Simulation summary

Calculations on an O atom (bonded to 3 Ga; 3.80 Å from the defect) at an O vacancy holding one H (charge +1; as H on metal; the missing O was bonded to 3 Ga; nearest metals Ga at 2.0 Å, Ga at 2.1 Å, Ga at 2.2 Å, In at 3.5 Å and In at 3.7 Å) in amorphous In-Ga oxide (In:Ga = 1:5) with HSE06 on r²SCAN geometries (remark: such values missed their lab check; a learned potential made the glass) yield a ¹⁷O NMR quadrupolar coupling parameter C_Q of 6.21 MHz.
Calculations on an O atom (bonded to 3 Ga; 2.70 Å from the defect) at an O vacancy with one H 2.5 Å away (charge -1; as H on metal; the missing O was bonded to 3 Ga; the metals nearest to the vacant site are Ga at 1.1 Å, Ga at 1.6 Å, Ga at 2.5 Å, Ga at 3.1 Å and Ga at 3.4 Å) in amorphous Ga$_2$O$_3$ (a-Ga$_2$O$_3$) with DFT-r2SCAN (remark: such values missed their lab check; a learned potential made the glass; metals trap two of the electrons) yield a ¹⁷O NMR quadrupolar coupling parameter C_Q of 5.80 MHz and a quadrupolar asymmetry of 0.28.
Calculations on an O atom (bonded to 1 In and 2 Ga at 1.88 to 2.11 Å) in amorphous oxide of In and Ga in the atomic ratio 1:2 (melt-quench model no. 7, without defects) with DFT-r2SCAN (remark: such values missed their lab check; a learned potential made the glass) yield a ¹⁷O NMR quadrupolar coupling parameter C_Q of 5.07 MHz and a quadrupolar asymmetry of 0.06.
Calculations on an O atom (bonded to 2 In and 2 Zn; 2.50 Å from the defect) at an O vacancy with one H 2.3 Å away (charge -1; as H on metal; the missing O was bonded to 3 In and 1 Ga; the metals nearest to the vacant site are Ga at 1.8 Å, In at 2.1 Å, In at 2.3 Å, In at 2.7 Å and Zn at 3.0 Å) in In-Ga-Zn oxide (amorphous, 3:1:2 metal atomic ratio) with DFT-r2SCAN (remark: such values missed their lab check; a learned potential made the glass; the structure isn't a minimum in HSE06; it may ionize in a larger cell; metals trap two of the electrons, and in HSE06 such forms are almost never as stable as charge +1) yield a ¹⁷O NMR quadrupolar coupling parameter C_Q of 1.59 MHz and a quadrupolar asymmetry of 0.45.
Calculations on an O atom (bonded to 3 In at 2.00 to 2.04 Å) in amorphous In-Ga oxide (In:Ga = 2:1) (defect-free, quenched sample 8) with DFT-r2SCAN (remark: such values missed their lab check; a learned potential made the glass) yield a ¹⁷O NMR quadrupolar coupling parameter C_Q of 5.11 MHz and a quadrupolar asymmetry of 0.18.
With HSE06 on r²SCAN geometries, we obtain for an O atom (bonded to 2 In and 1 Ga; to 3 In and 1 Ga without the defect; 2.86 Å from the defect) at interstitial H (charge -1; as a hydroxyl; nearest metals Zn at 2.3 Å, In at 2.6 Å, Ga at 2.8 Å, In at 2.9 Å and Zn at 3.0 Å) in In-Ga-Zn oxide (amorphous, 5:1:3 metal atomic ratio) (remark: such values missed their lab check; a learned potential made the glass; it may ionize in a larger cell; metals trap two of the electrons, and in HSE06 such forms are almost never as stable as charge +1) a ¹⁷O NMR quadrupolar coupling parameter C_Q of -2.53 MHz.
Calculations on an O atom (bonded to 3 In and 1 Zn; 2.98 Å from the defect) at an O vacancy (charge +2; the missing O was bonded to 2 In, 1 Ga and 1 Zn; nearest metals In at 2.4 Å, In at 2.5 Å, Ga at 2.6 Å, Zn at 2.9 Å and Zn at 3.0 Å) in In-Ga-Zn oxide (amorphous, 3:2:1 metal atomic ratio) with LAK on r²SCAN geometries (remark: such values missed their lab check; a learned potential made the glass) yield a ¹⁷O NMR quadrupolar coupling parameter C_Q of -3.28 MHz.
Calculations on an O atom (bonded to 2 Ga and 1 Zn; 2.77 Å from the defect) at interstitial H (charge -1; as a hydroxyl; nearest metals Zn at 2.3 Å, Ga at 2.6 Å, In at 2.7 Å, In at 2.7 Å and In at 2.8 Å) in In-Ga-Zn oxide (amorphous, 1:2:1 metal atomic ratio) with DFT-r2SCAN (remark: such values missed their lab check; a learned potential made the glass; metals trap two of the electrons, and in HSE06 such forms are almost never as stable as charge +1; includes a lasting rearrangement of the glass) yield a ¹⁷O NMR quadrupolar coupling parameter C_Q of 4.97 MHz and a quadrupolar asymmetry of 0.51.
With DFT-r2SCAN, we obtain for an O atom (bonded to 2 Ga and 1 Zn; 3.83 Å from the defect) at interstitial H (charge +1; as a hydroxyl; nearest metals Zn at 2.4 Å, Zn at 2.5 Å, Ga at 2.6 Å, Zn at 2.7 Å and Ga at 3.0 Å) in amorphous Ga-Zn oxide (Ga:Zn = 2:1) (remark: such values missed their lab check; a learned potential made the glass; includes a lasting rearrangement of the glass) a ¹⁷O NMR quadrupolar coupling parameter C_Q of 4.92 MHz and a quadrupolar asymmetry of 0.63.
Calculations on an O atom (bonded to 2 Ga and 1 Zn at 1.82 to 2.02 Å) in amorphous oxide of Ga and Zn in the atomic ratio 1:1 (melt-quench model no. 7, without defects) with HSE06 on r²SCAN geometries (remark: such values missed their lab check; a learned potential made the glass) yield a ¹⁷O NMR quadrupolar coupling parameter C_Q of 5.11 MHz.
With DFT-r2SCAN, we obtain for an O atom (bonded to 1 Ga and 3 Zn; to 1 Ga and 2 Zn without the defect; 2.56 Å from the defect) at an O vacancy holding one H (charge -1; as H on metal; the missing O was bonded to 1 In, 1 Ga and 2 Zn; nearest metals Ga at 1.5 Å, Zn at 1.9 Å, In at 2.0 Å, Zn at 2.7 Å and Zn at 2.8 Å) in In-Ga-Zn oxide (amorphous, 5:1:6 metal atomic ratio) (remark: such values missed their lab check; a learned potential made the glass; it may ionize in a larger cell; metals trap two of the electrons, and in HSE06 such forms are almost never as stable as charge +1) a ¹⁷O NMR quadrupolar coupling parameter C_Q of -1.67 MHz and a quadrupolar asymmetry of 0.51.
Calculations on an O atom (bonded to 2 In, 1 Ga and 1 Zn; 2.92 Å from the defect) at interstitial H (charge -1; as H on metal; nearest metals Ga at 1.6 Å, In at 2.8 Å, In at 3.1 Å, In at 3.3 Å and Ga at 3.3 Å) in amorphous In-Ga-Zn oxide (In:Ga:Zn = 4:1:1) with HSE06 on r²SCAN geometries (remark: such values missed their lab check; a learned potential made the glass; usually not the lowest form at this charge) yield a ¹⁷O NMR quadrupolar coupling parameter C_Q of 3.48 MHz.
With HSE06 on r²SCAN geometries, we obtain for an O atom (bonded to 4 Zn; 2.97 Å from the defect) at two interstitial H from a split H2 (charge 0; as one H on metal and a hydroxyl; the metals nearest to either H are Zn at 1.7 Å, Zn at 1.8 Å, Ga at 2.3 Å, Zn at 2.5 Å and In at 2.7 Å) in In-Ga-Zn oxide (amorphous, 1:3:6 metal atomic ratio) (remark: such values missed their lab check; a learned potential made the glass) a ¹⁷O NMR quadrupolar coupling parameter C_Q of -1.96 MHz.
Calculations on an O atom (bonded to 3 In and 1 Zn; 2.78 Å from the defect) (the lower in coupling of 2 such) at an O vacancy (charge 0; the missing O was bonded to 3 In; nearest metals In at 1.5 Å, In at 1.9 Å, In at 2.7 Å, In at 2.8 Å and Zn at 2.9 Å) in amorphous In-Zn oxide (In:Zn = 5:1) with DFT-r2SCAN (remark: such values missed their lab check; a learned potential made the glass) yield a ¹⁷O NMR quadrupolar coupling parameter C_Q of 1.26 MHz and a quadrupolar asymmetry of 0.52.
With DFT-r2SCAN, we obtain for an O atom (bonded to 2 In and 2 Ga; 3.55 Å from the defect) at an O vacancy holding two H (charge 0; as two H on metals; the missing O was bonded to 2 In and 2 Ga; nearest metals Ga at 2.2 Å, Ga at 2.2 Å, In at 2.3 Å, In at 2.8 Å and In at 3.4 Å) in amorphous oxide of In and Ga in the atomic ratio 1:1 (remark: such values missed their lab check; a learned potential made the glass) a ¹⁷O NMR quadrupolar coupling parameter C_Q of -3.22 MHz and a quadrupolar asymmetry of 0.40.
With HSE06 on r²SCAN geometries, we obtain for an O atom (bonded to 2 In and 2 Ga; 2.61 Å from the defect) at interstitial H (charge -1; as H on metal; nearest metals Ga at 1.7 Å, In at 1.9 Å, Ga at 2.8 Å, Ga at 3.0 Å and Ga at 3.0 Å) in In-Ga-Zn oxide (amorphous, 2:3:1 metal atomic ratio) (remark: such values missed their lab check; a learned potential made the glass; usually not the lowest form at this charge) a ¹⁷O NMR quadrupolar coupling parameter C_Q of 2.07 MHz.